Computed values

crystal, symmetry, system, theory, remark, result
CuCl adsorbed on Al-terminated θ-CuAl2(001), -, -, detailed balance with unit sticking on r2SCAN+rVV10//rev-vdW-DF2, "the same calculation in rev-vdW-DF2 missed its lab check on binding energies; some starts fell apart, so it may be short-lived", log10 of the desorption rate constant in s⁻¹ (200 °C) -22.2; log10 of the desorption rate constant in s⁻¹ (300 °C) -15.5; log10 of the desorption rate constant in s⁻¹ (400 °C) -10.9
TDMAH adsorbed on clean Mo(110), -, "not dissociated, surface concentration 0.89E14 cm-2", rev-vdW-DF2, -, shortest bond from adsorbate Hf to surface Mo 2.96 Å
yttrium rhodium silicide (Y₂RhSi₃), P6₃/mmc, DFT-r2SCAN optimised crystal structure, HSE06, -, "product ρλ of resistivity and mean free path (constant mean free path, along a) 37.2 ×10⁻¹⁶ Ω m²; product ρλ of resistivity and mean free path (constant mean free path, along c) 23.4 ×10⁻¹⁶ Ω m²; product ρλ of resistivity and mean free path (constant mean free path, from the conductivity's mean over directions) 31.1 ×10⁻¹⁶ Ω m²"
Na + In system (two neutral atoms in free space), -, "zero of energy at infinitely separated atoms, lowest electronic state obtained", scalar-relativistic r2SCAN, not checked against measurements, interaction energy (0.5 Å apart) 1050.1 eV; interaction energy (0.6 Å apart) 596.3 eV; interaction energy (0.7 Å apart) 362.3 eV; interaction energy (0.8 Å apart) 232.6 eV; interaction energy (0.9 Å apart) 152.0 eV; interaction energy (1 Å apart) 96.72 eV
unsupported (011) nanosheet comprising 8 cationic layers of orthorhombic Pca21-ZrO₂, -, "P along c, 2 F⁻ adsorbed on the P+ surface and 2 F substituting for O on the P− surface per 38 Å²", HSE06 on r2SCAN+rVV10 geometries, this method missed its lab check; it may have no barrier to the lower form; only metastable; the k-mesh can miss a band edge, "ionisation energy (from the bulk band edge, polarization's positive face) 6.96 eV; ionisation energy (from the bulk band edge, polarization's negative face) 6.60 eV"
Sr₂GeN₂, Cmce, "r²SCAN geometry, a < b < c setting", r²SCAN, "its Fermi surface is small, so slight doping could change this greatly", mean Fermi velocity 3.16 ×10⁵ m/s
a-HfO₂ (6.7 OH/nm²), -, "C atom (in C11H24HfN3; bonded to 3 H and N; one of 6 alike) of reacted HfCp(NMe2)3 (split into C9H17HfN2 (on O) and C2H7N (with H from the slab, with no bond to the surface)), coverage 0.84 × 10¹⁴ cm⁻²", r2SCAN on r2SCAN+rVV10 geometries, "one small patch, and a learned potential made the glass; other products may be lower", "Bader charge of C (ground state) 0.35 e; Bader charge of C (with the core hole, counting its charge) -0.75 e; adsorbate's gain of Bader electrons with the core hole (which overstates the charge transfer) 0.08; range of the initial-state C 1s shifts over the like atoms (highest less lowest) 0.59 eV"
inward diffusion of F at the Si-terminated TaSi2(10-12) surface, -, "1.0 F atoms/nm², from its most stable site on the surface to that up to 2.15 Å deep", r2SCAN+rVV10 on rescaled rev-vdW-DF2 geometries, not checked against measurements, overall barrier (without zero-point energy) 3.44 eV
a-Al₂O₃ (7.2 OH/nm²), -, "reaction C2H5S* → C2H4 + S* + H* at a full inhibitor layer of ethanethiol (bound by EtSH + OH* → C2H5S* + H2O; 4.5 per nm²), surface cell area 1.11 nm²", transition-state theory on rev-vdW-DF2//r2SCAN+rVV10, r2SCAN+rVV10 missed its lab check on layers' densities and losses; one patch of a glass that a learned potential made; the slab has a lower form; with estimated vibrations, log10 of the rate constant of the forward reaction in s⁻¹ (250 °C) -7.8
the 180° domain wall on (110) in tetragonal PbTiO3, -, -, PBEsol, not checked against measurements, wall energy 197.1 mJ/m²; barrier for the whole wall to move one step 158.7 mJ/m²; change in polarization across the wall 204.2 μC/cm²
amorphous In-Ga-Zn oxide (In:Ga:Zn = 2:1:1), -, "O atom (bonded to 3 In and 1 Zn; to 3 In and 1 Ga without the defect; 2.70 Å from the defect) at interstitial H (charge -1; as a hydroxyl; nearest metals Ga at 2.5 Å, Ga at 2.6 Å, In at 2.7 Å, In at 2.7 Å and In at 2.8 Å)", LAK on r2SCAN geometries, "such values missed their lab check; a learned potential made the glass; metals trap two of the electrons, and in HSE06 such forms are almost never as stable as charge +1; includes a lasting rearrangement of the glass", quadrupole coupling C_Q of ¹⁷O -1.39 MHz
Co segregated at the fcc Rh Σ5 (210)[001] symmetric tilt GB, -, "substitutional (Rh replaced), solute loading 1.24 atoms per nm²", PBEsol + Landauer transport, the same calculation in r2SCAN missed its lab check on pure metals' clean boundaries; what a magnetic solute adds depends strongly on the functional; may not be converged, specific resistance added to the clean boundary's 0.029 fΩ m²; specific resistance 0.346 fΩ m²; mean electron reflection probability 44.8 %; Landauer conductance per area 1.293 ×10¹⁵ S/m²
"bare, unpassivated NiSi(010) (space group No. 62, Pnma setting, b shortest)", -, "surface Ni atom (bonded to 5 Si, and to Al of the adsorbate; 0.1 Å below the adsorbate-free surface's top heavy atom) beside reacted AlMe2Cl (split into CH3AlCl (on Ni and Si) and CH3 (on Si)), coverage 0.89 × 10¹⁴ cm⁻²", r2SCAN+rVV10, "the thin slab distorts; the surface is metastable, as it has a lower form; other products may be lower", shortest bond length Ni-Si 2.27 Å; longest bond length Ni-Si 2.53 Å; bond length Ni-Al (to the adsorbate) 2.39 Å
NH3 adsorbed on bare RuO2(110), -, "coverage 0.85 per nm², intact", RPBE, the same calculation in r2SCAN+rVV10 missed its lab check; the slab's magnetism is unchecked, adsorption energy (negative if bound) -1.22 eV
solid W(C8H10NO)2O2 (C8H10NO has SMILES CC(C)([O-])c1ccccn1), -, orthorhombic molecular crystal in Pbca with 8 formula units in the unit cell, r2SCAN-D4//rev-vdW-DF2, the same calculation in rev-vdW-DF2 missed its lab check on differences between like compounds, static sublimation energy (no vibrations) 170.6 kJ/mol; sublimation enthalpy at 298 K (estimated as the static energy minus 2RT) 165.7 kJ/mol; D4 dispersion part of the static sublimation energy 75.3 kJ/mol
Si–O bond cleavage in Si(OH)₂F-OSiH₃ (a cluster model of SiO₂) by H₂F₃⁻ in aqueous solution, -, "3 additional explicit water molecules, 1 M etchant, associative mechanism", ωB97M-V/SMD//B3LYP-D4, this method missed its lab check; the change with temperature is unreliable, "Gibbs energy barrier at 80 °C (largest rise from the reactants or any minimum reached first) 43.8 kJ/mol; log10 of the Eyring rate per bond in s⁻¹ (80 °C, 1 mol/L of etchant) 6.4"
tantalum aluminum carbide (Ta₂AlC), P6₃/mmc, Co-for-Ta substitution (Co_Ta), optB86b-vdW on r2SCAN geometries, -, magnetic moment of Co 0.59 μB
the product complex of the gas-phase abstraction Pt(acac)2 + OH → Pt(CH3C(O)CHC(CH2)O)(acac) + H2O, -, doublet; acac: acetylacetonate, ωB97X-D3(BJ), -, entropy at 298 K and 1 bar relative to the separated reactants -104.1 J/(mol K); total Hirshfeld charge on the first reactant's atoms 0.24 e; net spin population on the first reactant's atoms 1.00
interstitial chlorine just below the silicon-terminated (112) surface of tetragonal MoSi₂, -, "Cl: 1.2 at./nm², strongest-binding site ≤ 2.15 Å deep", rev-vdW-DF2, "a host atom moved far off its site; metastable, as a structure with a displaced host atom lies over 1 eV lower", largest displacement of a host atom 1.39 Å; strain energy of the host lattice 5.57 eV
Al, Fm3̄m, "cleavage through a sheet of In on Al sites in the (111) plane, In at the cleaved surface after relaxation, In areal density 3.63 nm⁻², i.e. 1 per 4 in-plane primitive cells, uncharged cell, interlayer spacing 2.30 Å at the cut", r²SCAN, -, work function (of the face with In) 4.02 eV
gas-phase dissociative ionization e⁻ + BeMe2 → BeMe⁺ + CH3 + 2 e⁻, -, -, CCSD(T)//ωB97X-D3(BJ), not checked against measurements, thermochemical threshold energy at 0 K 11.85 eV
polar Pca2₁ phase of Hf₀.₅Zr₀.₅O₂ with 3.12 cat.% Sr and compensating vacancies on 1.56% of O sites, -, "stress-free, single Zr₁₆Hf₁₅SrO₆₃ special quasirandom structure, collective polarization reversal through the Pbcm intermediate with oxygen crossing the cation planes", r2SCAN+rVV10, this method missed its lab check; real films switch at far lower fields, intrinsic coercive field from the path's steepest slope (forward) 16.5 MV/cm; intrinsic coercive field from the path's steepest slope (backward) 16.7 MV/cm
the aqueous oxidation of the Ge-Si bond of GeHF2-SiH3 (a cluster model of SiGe) by HO2⁻, -, "3 further explicit waters, etchant at 1 mol/L, multistep oxidation", ωB97M-V/C-PCM//B3LYP-D4, this method missed its lab check; ωB97M-V's barriers for Ge and SiGe are far above those from measured etch rates, "Gibbs energy barrier at 25 °C (largest rise from the reactants or any minimum reached first, even off the path) 57.4 kJ/mol; log10 of the Eyring rate per bond in s⁻¹ (25 °C, 1 mol/L of etchant) 2.7"
surface reaction PH₃* → PH₂* + H* on the Si-terminated MnP-type RhSi(011) surface (axes b < a < c), -, -, r2SCAN+rVV10//rev-vdW-DF2, not checked against measurements, reaction energy (each species adsorbed separately) -0.36 eV
P42/nmc-phase ZrO₂(100) slab between two Ti-terminated TiN(111) contacts held at the same potential, -, "8 cation planes thick, clamped to the polar phase's lattice, pseudocubic indices, fourfold axis in the plane along the polar phase's long axis, rock-salt TiN strained to fit the film, abrupt single-domain model", spin-polarized r2SCAN+rVV10 on geometries relaxed without spin, "the same calculation in HSE06 missed its lab check; a band edge is near the Fermi level in r2SCAN+rVV10, so carriers may spill into the film", electron barrier (mean of both interfaces) 0.27 eV; hole barrier (mean of both interfaces) 4.38 eV
CCHCC(ads) → CHC(ads) + C2(ads) on mixed-terminated (Al/Co) CoAl(110), -, -, rev-vdW-DF2, -, C-C distance in the transition state (breaking bond) 2.13 Å; magnitude of the transition state's imaginary frequency (rigid slab) 270 cm-1; net Bader charge on the adsorbate in the transition state -2.47 e; zero-point correction to the forward barrier -0.05 eV
OH-terminated a-InGaZnO₄ (rearranged) after substitution of Cl for 1.7 OH per nm², -, 1.16 nm² supercell, r2SCAN+rVV10, from a provisional projection; one patch of a glass that a learned potential made, mean ICOHP of the intact back bonds to O before the modification (surface Ga bonded to 1 Cl of the added atoms) -6.12 eV; mean ICOHP of the intact back bonds to O after the modification (surface Ga bonded to 1 Cl of the added atoms) -6.13 eV
V_O+NH near the interface of amorphous HfO₂ on amorphous In₂O₃, -, distance from interface 1 into the amorphous HfO₂: 0.0 Å, HSE06, one site in one model; a lower structure may be missing; the passivant doesn't stay bonded at the defect; includes a wider rearrangement of the stack; its depth differs with its charge; not checked against measurements, binding energy (positive if bound) relative to a free NH radical (Fermi level at the VBM of amorphous In2O3) 5.17 eV; binding energy (positive if bound) relative to a free NH radical (Fermi level at mid-gap of amorphous In2O3) 3.13 eV
amorphous phase of In-Ga-Zn-O with 2:1:2 cation stoichiometry, -, "Zn atom (bonded to 3 O and 1 H; to 4 O without the defect; 1.71 Å from the defect) at an O vacancy holding one H (charge +1; as H on metal; the missing O was bonded to 1 In, 1 Ga and 2 Zn; nearest metals Zn at 2.0 Å, Zn at 2.0 Å, Ga at 2.2 Å, In at 2.9 Å and Zn at 3.1 Å)", r²SCAN, such values missed their lab check; a learned potential made the glass; includes a lasting rearrangement of the glass, quadrupole coupling C_Q of ⁶⁷Zn -10.5 MHz; field-gradient asymmetry η 0.48
bare tungsten(110), -, "HfCl4 adsorbed on a full inhibitor layer of butylphosphonic acid (bound by BuPO3H2 → PC4H10O3* + ½ H2; 5.4 per nm²), surface cell area 1.48 nm²", rev-vdW-DF2//r2SCAN+rVV10, not checked against measurements; the reference layer relaxed to a lower form, molecular adsorption energy (negative if bound) -0.40 eV
gas-phase reaction Ga(NEtMe)3 + NH3 → Ga(NH2)(NEtMe)2 + HNEtMe, -, -, transition-state theory on PBE0-D3(BJ), not checked against measurements; the saddle lies below the separated products; the reactants first form a complex; the barrier from the reactants' complex may be much higher, log10 of the rate per molecule in s⁻¹ under 100 Pa of the co-reactant (200 °C) 3.3; log10 of the rate per molecule in s⁻¹ under 100 Pa of the co-reactant (300 °C) 3.0; log10 of the rate per molecule in s⁻¹ under 100 Pa of the co-reactant (400 °C) 2.8
vacant O site near the boundary between non-crystalline La₂O₃ and non-crystalline SiO₂, -, "0.5 Å into the amorphous La2O3 from interface 1, total charge +2, reaction: H in the O vacancy + H on a nearby anion → the vacancy + H2", r²SCAN, "one path at one site in one model; the end is hardly a minimum; more than one step, with one saddle converged; not checked against measurements", reverse barrier 0.03 eV